{"compound": "hexagonal Cs6MnO4", "space_group": "P6_3mc, no. 186", "method": "r²SCAN+U", "formation energy [eV atom⁻¹]": -1.3}
{"compound": "rhombohedral SrTi3N4", "space_group": "R-3m, no. 166", "method": "r2SCAN", "optical transmission window width above the lowest-energy plasmon [eV]": 0.00, "bandwidth of hyperbolic dispersion [eV]": 0.00, "CIELAB chroma C*ab": 12, "CIELAB L*": 49, "color coordinate a*": 4, "colour coordinate b*": -11}